{"compound": "Ba2TaO3N", "space_group": "Cmcm", "method": "r2SCAN meta-GGA", "remark": "has imaginary modes", "maximum imaginary frequency in the phonon spectrum (given as negative) [cm^-1]": -62, "highest phonon frequency ω_max [cm^-1]": 951, "ω_LO,max at Γ [cm^-1]": 951}
{"compound": "trigonal Ba3 La2 Mo1 O9", "space_group": "P-3m1", "method": "r2SCAN meta-GGA", "remark": "has imaginary modes", "maximum imaginary frequency in the phonon spectrum (given as negative) [cm^-1]": -159, "highest phonon frequency ω_max [cm^-1]": 814}
{"compound": "orthorhombic Ag2 As1 F5 O1", "space_group": "Imm2", "method": "r2SCAN meta-GGA", "remark": "has imaginary modes", "maximum imaginary frequency in the phonon spectrum (given as negative) [cm^-1]": -54, "highest phonon frequency ω_max [cm^-1]": 842, "ω_LO,max at Γ [cm^-1]": 841}
{"compound": "Cu2AuPSe4", "space_group": "I-42m", "method": "r2SCAN meta-GGA", "remark": "has imaginary modes", "maximum imaginary frequency in the phonon spectrum (given as negative) [cm^-1]": -14}
{"compound": "monoclinic In3 Mo1 O7", "space_group": "P21", "method": "r²SCAN+U", "remark": "has imaginary modes", "maximum imaginary frequency in the phonon spectrum (given as negative) [cm^-1]": -65, "highest phonon frequency ω_max [cm^-1]": 902, "ω_LO,max at Γ [cm^-1]": 902}
{"compound": "TiW(PO4)3", "space_group": "R3c", "method": "r²SCAN+U", "remark": "has imaginary modes", "maximum imaginary frequency in the phonon spectrum (given as negative) [cm^-1]": -242, "highest phonon frequency ω_max [cm^-1]": 1279}
{"compound": "rhombohedral B2 Mo1 O6 Sr1", "space_group": "R-3", "method": "r²SCAN+U", "remark": "has imaginary modes", "maximum imaginary frequency in the phonon spectrum (given as negative) [cm^-1]": -203, "highest phonon frequency ω_max [cm^-1]": 1362, "ω_LO,max at Γ [cm^-1]": 1362}
{"compound": "monoclinic Ag2 F2 Ge1 O2", "space_group": "C2/m", "method": "r2SCAN meta-GGA", "remark": "has imaginary modes", "maximum imaginary frequency in the phonon spectrum (given as negative) [cm^-1]": -51, "highest phonon frequency ω_max [cm^-1]": 654}
{"compound": "Fe2Al5", "space_group": "P63/mmc", "method": "r2SCAN meta-GGA", "remark": "has imaginary modes", "maximum imaginary frequency in the phonon spectrum (given as negative) [cm^-1]": -36}
{"compound": "tetragonal potassium niobate", "method": "r2SCAN meta-GGA", "remark": "has imaginary modes", "maximum imaginary frequency in the phonon spectrum (given as negative) [cm^-1]": -123, "highest phonon frequency ω_max [cm^-1]": 901, "ω_LO,max at Γ [cm^-1]": 839}
{"compound": "monoclinic Cu2 Ni1 O4", "space_group": "C2/m", "method": "r²SCAN+U", "remark": "has imaginary modes", "maximum imaginary frequency in the phonon spectrum (given as negative) [cm^-1]": -103, "highest phonon frequency ω_max [cm^-1]": 706, "ω_LO,max at Γ [cm^-1]": 695}
{"compound": "monoclinic Ca2 Ga1 O6 Ta1", "space_group": "C2/m", "method": "r2SCAN meta-GGA", "remark": "has imaginary modes", "maximum imaginary frequency in the phonon spectrum (given as negative) [cm^-1]": -118, "highest phonon frequency ω_max [cm^-1]": 847}
{"compound": "rhombohedral Cr3 In1 Te8 V1", "space_group": "R3m", "method": "r²SCAN+rVV10", "remark": "has imaginary modes", "maximum imaginary frequency in the phonon spectrum (given as negative) [cm^-1]": -41}
{"compound": "orthorhombic Ba4 Nb14 O23", "space_group": "Cmmm", "method": "r2SCAN meta-GGA", "remark": "has imaginary modes", "maximum imaginary frequency in the phonon spectrum (given as negative) [cm^-1]": -73}
{"compound": "tetragonal ordered In0.75Ga0.25Te", "space_group": "I-42m", "method": "r²SCAN+rVV10", "remark": "has imaginary modes", "maximum imaginary frequency in the phonon spectrum (given as negative) [cm^-1]": -39}